Simulation summary

Q: What does HSE06 on r2SCAN geometries give for an In atom (with a share of the trapped electrons; neighbours O at 2.08, 2.15 and 2.33 Å; nearest metal Zn at 2.64 Å; 1.46 Å from the defect) at an O vacancy holding one H (charge -1; as H on metal; the missing O was bonded to 1 In, 1 Ga and 1 Zn; nearest metals In at 1.5 Å, Ga at 1.7 Å, Zn at 1.9 Å, Zn at 3.4 Å and Zn at 3.4 Å) in amorphous InGaZnO<sub>4</sub> with a low mass density of 5.24 g cm⁻³ (remark: such values missed their lab check, which had only other elements; a learned potential made the glass; metals trap two of the electrons, and in HSE06 such forms are almost never as stable as charge +1; the sign means little, as η is near 1)?
A: The indium-115 quadrupolar coupling C_Q is -395 MHz and the quadrupolar asymmetry parameter η<sub>Q</sub> is 0.99.

Q: What does ωB97M-V//r2SCAN+rVV10 give for (N,N'-diisopropylacetamidinato)copper dimer adsorbed on α-cristobalite SiO2(101) with 4.9 single silanols per nm² (coverage 0.61 per nm², intact) (remark: the same calculation in r2SCAN+rVV10 missed its lab check)?
A: The E<sub>ads</sub> (negative for stable adsorption) is -1.71 eV.

Task: estimate the RPBE//rev-vdW-DF2 result for the elementary step Ta(NH<sub>2</sub>)Cl<sub>2</sub>* → Ta(HCl)(NH)Cl* on the N termination of ε-TaN(10-11) (remark: this method puts whole depositions too far uphill).
Answer: reaction energy with each species adsorbed separately 1.41 eV

Task: estimate the r2SCAN + dilute-defect thermodynamics result for the copper self-interstitial in Cu<sub>3</sub>Al (space group Pmmn) (with lattice parameters ordered a < b) (remark: not checked against measurements; a host atom left its site as it relaxed).
Answer: effective defect formation energy in the stoichiometric compound at low temperature 3.39 eV

Task: estimate the optB88-vdW//rev-vdW-DF2 result for RhO(acac) adsorbed on Rh(111) (acac: acetylacetonate) (remark: the same calculation in rev-vdW-DF2 missed its lab check).
Answer: formation energy relative to Rh(s), CH<sub>4</sub>(g), H<sub>2</sub>O(g) and H<sub>2</sub>(g) 5.11 eV

Q: What does RPBE on rescaled rev-vdW-DF2 geometries give for B in place of one Si atom 3.8 Å below the Co/Si-terminated CoSi2(110) surface (remark: the same calculation in rev-vdW-DF2 missed its lab check on pure metals)?
A: The E<sub>subst</sub> for B replacing Si, with μ(B) = E(BH<sub>3</sub>, gas) − (3/2)E(H<sub>2</sub>, gas) and μ(Si) = E(solid Si) per atom is 0.52 eV.

Task: estimate the r2SCAN+rVV10 result for polar orthorhombic (Pca21) HfO2 with Ni on 3.12% of the cation sites and compensating vacancies on 1.56% of the O sites (stress-free, one quasi-random Hf31NiO63 cell, lowest unconstrained path found for polarization reversal in 32 formula units).
Answer: V/N<sub>cation</sub> at the transition state 32.81 Å³ and computed band gap (at the transition state) 2.6 eV

Task: estimate the harmonic transition-state theory on r2SCAN+rVV10//rev-vdW-DF2 result for W(CH<sub>3</sub>)<sub>3</sub>* dissociation to W(CH<sub>3</sub>)<sub>2</sub>* + CH<sub>3</sub>* on Si-terminated WSi<sub>2</sub>(112) (tetragonal phase) (remark: the same calculation in rev-vdW-DF2 missed its lab check on barriers; the saddle has no imaginary mode on a rigid slab; further bonds break past the saddle).
Answer: log10 of the rate constant of the forward reaction in s⁻¹ at 200 °C 9.7, log10 of the rate constant of the forward reaction in s⁻¹ at 300 °C 10.2, log10 of the rate constant of the forward reaction in s⁻¹ at 400 °C 10.6 and log10 of the reverse rate constant in s⁻¹ at 300 °C, per site at unit coverages -9.5